| formula | space group | case | functional | remark | result |
|---|---|---|---|---|---|
| NaNbTeO6 | R3 | - | HSE06 | - | calculated least direct gap 3.82 eV; calculated band gap with spin-orbit coupling 3.66 eV |
| SrIr2BeB | P4/mmm | - | r2SCAN | - | formation energy -0.61 eV/atom |
| Ta2NiS6 | P-31m | - | r2SCAN+rVV10 | - | net magnetic moment 0.00 μB/atom |
| ScNi4As2 | R-3m | - | r2SCAN | - | net magnetic moment 0.00 μB/atom |
| Lu2O2Te | Pnma | - | r2SCAN | - | calculated least direct gap 2.41 eV |
| Hf5SiN3 | P63mc | - | r2SCAN | - | formation energy -1.42 eV/atom |
| CoTi2Te4 | P2/c | - | r2SCAN | - | net magnetic moment 0.14 μB/atom |
| Li2TiTaAl4 | P4/mmm | - | PBEsol | - | shear modulus 64 GPa; Young's modulus 152 GPa |
| La2AgPO2 | C2/m | - | r2SCAN | - | formation energy -2.36 eV/atom |
| Na2Nd2Cu(BO3)3 | Ima2 | - | r2SCAN | - | density 4.67 g/cm³ |
| Ca14Ti13H4O38 | Pm | - | r2SCAN+U | - | formation energy -3.19 eV/atom |
| CsNaMnAs2O6 | P21/c | - | r2SCAN+U | - | volume 18.5 Å³/atom |
| Ba3H2Si2O6 | P-3m1 | - | r2SCAN+rVV10 | - | formation energy -2.58 eV/atom |
| ZnBe3Se4 | Pmn21 | As at the Se position (AsSe) | r2SCAN, against HSE06's band edges | - | defect's acceptor level, above the valence-band top 1.06 eV; defect's deepest level, from the nearer band edge 1.06 eV; peak energy of the acceptor's emission 2.41 eV; defect's classical barrier to capture 3.79 eV |
| ZrO (zirconium(II) oxide) | Pm-3m | - | r2SCAN | - | formation energy -2.67 eV/atom |
| cherepanovite (rhodium monoarsenide) | - | - | r2SCAN+rVV10 | - | net magnetic moment 0.00 μB/atom |
| ordered Ge0.25Si0.75C | I-42m | (001) surface plane | r2SCAN+rVV10 | may be polar | surface energy 3.27 J/m2 |
| SrLaInS4 | P21 | - | r2SCAN+rVV10 | - | density 4.24 g/cm³; energy above competing phases 84 meV/atom; cohesive energy 4.85 eV/atom |
| ordered BeTe0.25S0.75 | Pmc21 | carriers: holes | HSE06 with spin-orbit coupling where it matters, averaged at 300 K, over all directions | - | mean hole mass in HSE06 0.72 mₑ |
| Ac3BeN3 | P4/mmm | - | r2SCAN | - | bulk modulus 103 GPa |
| Sn2O3 (ditin trioxide) | R-3 | - | G0W0 with the Bethe-Salpeter equation (from r2SCAN) | estimated for the indirect exciton, with the direct one at 3.95 eV | calculated optical gap by G0W0 and the Bethe-Salpeter equation 3.69 eV |
| B2Se3 | Cc | - | HSE06 | - | calculated least direct gap 2.31 eV; calculated band gap with spin-orbit coupling 1.93 eV |
| NiTi4O10 | I41/a | - | r2SCAN | - | bulk modulus 187 GPa |
| Ti4Al2Bi | P4/nmm | - | r2SCAN | - | energy above competing phases 22 meV/atom; states at Fermi level 0.66 per eV per atom |